DFT results

DFT-r2SCAN gives AuY2Si3 (Fmmm) a nearest neighbours (Si–Si) of 2.32 Å, a nearest neighbours (Au–Si) of 2.38 Å, a nearest neighbours (Y–Si) of 3.07 Å and a nearest neighbours (Y–Au) of 3.13 Å.
DFT-r2SCAN gives Zr5MnN6 (C2/m) a nearest neighbours (Zr–N) of 2.26 Å and a nearest neighbours (Mn–N) of 2.28 Å.
DFT-r2SCAN gives Zn3Ca (Cmcm) a nearest neighbours (Zn–Zn) of 2.57 Å and a nearest neighbours (Ca–Zn) of 2.94 Å.
DFT-r2SCAN gives InPt3Pd12 (P4/mmm) a nearest neighbours (Pd–Pd) of 2.76 Å, a nearest neighbours (Pd–Pt) of 2.76 Å and a nearest neighbours (Pd–In) of 2.78 Å.
DFT-r2SCAN gives Zr6CuSe2 (P-62m) a nearest neighbours (Zr–Cu) of 2.62 Å and a nearest neighbours (Zr–Se) of 2.84 Å.
r²SCAN+rVV10 predicts that BiC3N3H6S6 (P-1) has a nearest neighbours (N–H) of 1.01 Å, a nearest neighbours (C–N) of 1.32 Å, a nearest neighbours (C–S) of 1.70 Å and a nearest neighbours (Bi–S) of 2.69 Å.
DFT-r2SCAN predicts that Ag4TiHf (P4/mmm) has a nearest neighbours (Ag–Ag) of 2.83 Å, a nearest neighbours (Ti–Ag) of 2.85 Å and a nearest neighbours (Hf–Ag) of 2.90 Å.
r²SCAN+rVV10 gives HoCa3Sb3 (Cc) a nearest neighbours (Ho–Sb) of 3.06 Å and a nearest neighbours (Ca–Sb) of 3.11 Å.
DFT-r2SCAN gives Ti6NS2 (C2/m) a nearest neighbours (Ti–N) of 2.07 Å and a nearest neighbours (Ti–S) of 2.45 Å.
DFT-r2SCAN predicts that PdRh2Fe (R-3m) has a nearest neighbours (Fe–Rh) of 2.55 Å and a nearest neighbours (Pd–Pd) of 2.72 Å.
r²SCAN+rVV10 predicts that C9H12LiNO3 (P-1) has a nearest neighbours (C–H) of 1.07 Å, a nearest neighbours (C–O) of 1.24 Å, a nearest neighbours (C–N) of 1.38 Å and a nearest neighbours (Li–O) of 1.88 Å.
DFT-r2SCAN gives Ni2Mg3Si (Fd-3m) a nearest neighbours (Ni–Si) of 2.41 Å and a nearest neighbours (Mg–Ni) of 2.71 Å.
DFT-r2SCAN gives Ga3NiCo (P2/m) a nearest neighbours (Co–Ga) of 2.40 Å and a nearest neighbours (Ni–Ga) of 2.40 Å.
DFT-r2SCAN gives VO5As (Cc) a nearest neighbours (V–O) of 1.57 Å and a nearest neighbours (As–O) of 1.67 Å.
DFT-r2SCAN gives Rb3GaI6O18 (P-1) a nearest neighbours (I–O) of 1.80 Å, a nearest neighbours (Ga–O) of 1.97 Å and a nearest neighbours (Rb–O) of 2.78 Å.
DFT-r2SCAN gives CaAgScSe3 (P21/m) a nearest neighbours (Ag–Se) of 2.57 Å, a nearest neighbours (Sc–Se) of 2.74 Å and a nearest neighbours (Ca–Se) of 2.99 Å.
DFT-r2SCAN predicts that Ag6Cl5F (C2/m) has a nearest neighbours (Ag–F) of 2.52 Å and a nearest neighbours (Ag–Cl) of 2.70 Å.
r²SCAN+U predicts that VLi2Br2Cl2 (Cmmm) has a nearest neighbours (V–Cl) of 2.51 Å, a nearest neighbours (Li–Cl) of 2.63 Å and a nearest neighbours (V–Br) of 2.63 Å.
DFT-r2SCAN gives K2PdS4C4N4 (P21/c) a nearest neighbours (C–N) of 1.17 Å, a nearest neighbours (C–S) of 1.65 Å, a nearest neighbours (Pd–S) of 2.34 Å and a nearest neighbours (K–N) of 2.78 Å.
r²SCAN+rVV10 predicts that ZnIBr2 (P1) has a nearest neighbours (Zn–Br) of 2.39 Å, a nearest neighbours (Zn–I) of 2.62 Å and a nearest neighbours (I–I) of 2.84 Å.
DFT-r2SCAN predicts that Sn3AsP2 (I4/mmm) has a nearest neighbours (Sn–P) of 2.75 Å and a nearest neighbours (Sn–As) of 2.81 Å.
r²SCAN+rVV10 gives C6H18O6P3RuS6 (C2/c) a nearest neighbours (H–C) of 1.09 Å, a nearest neighbours (C–O) of 1.44 Å, a nearest neighbours (P–O) of 1.58 Å, a nearest neighbours (P–S) of 1.99 Å and a nearest neighbours (Ru–S) of 2.37 Å.
DFT-r2SCAN predicts that Sn6Mn6Tb (P6/mmm) has a nearest neighbours (Mn–Sn) of 2.79 Å and a nearest neighbours (Tb–Sn) of 3.07 Å.
DFT-r2SCAN predicts that Cu2YSr (P4/mmm) has a nearest neighbours (Cu–Cu) of 2.79 Å, a nearest neighbours (Y–Cu) of 2.91 Å and a nearest neighbours (Sr–Cu) of 3.39 Å.
DFT-r2SCAN predicts that NbVW4 (P4/mmm) has a nearest neighbours (V–W) of 2.70 Å, a nearest neighbours (W–W) of 2.72 Å and a nearest neighbours (Nb–W) of 2.78 Å.
DFT-r2SCAN predicts that ZnRuY3 (Fmmm) has a nearest neighbours (Zn–Zn) of 2.44 Å and a nearest neighbours (Y–Ru) of 2.84 Å.
r²SCAN+rVV10 gives C10H10Cl2N2O2 (P21) a nearest neighbours (H–N) of 1.03 Å, a nearest neighbours (C–H) of 1.08 Å, a nearest neighbours (C–O) of 1.22 Å, a nearest neighbours (C–N) of 1.28 Å, a nearest neighbours (C–C) of 1.39 Å and a nearest neighbours (C–Cl) of 1.74 Å.
DFT-r2SCAN predicts that Y2NS (P63/mmc) has a nearest neighbours (Y–N) of 2.46 Å and a nearest neighbours (Y–S) of 2.80 Å.
DFT-r2SCAN predicts that Ru2LaGeAs (I4mm) has a nearest neighbours (Ru–As) of 2.43 Å, a nearest neighbours (Ru–Ge) of 2.44 Å and a nearest neighbours (La–As) of 3.31 Å.
DFT-r2SCAN gives Zn2HgRb3F9 (P-3m1) a nearest neighbours (Zn–F) of 2.02 Å, a nearest neighbours (Hg–F) of 2.28 Å and a nearest neighbours (Rb–F) of 2.96 Å.
DFT-r2SCAN predicts that AuAgPt2 (R-3m) has a nearest neighbours (Ag–Ag) of 2.80 Å, a nearest neighbours (Au–Au) of 2.80 Å and a nearest neighbours (Pt–Pt) of 2.80 Å.
r²SCAN+rVV10 predicts that AgAl2Se4 (I-4) has a nearest neighbours (Al–Se) of 2.38 Å and a nearest neighbours (Ag–Se) of 2.61 Å.